Simulation summary

1. La2Ir in No. 166: r²SCAN volume 33.0 Å3/atom
2. Rb3Mo10N15 in No. 38: r²SCAN total magnetic moment per atom 0.00 Bohr magnetons per atom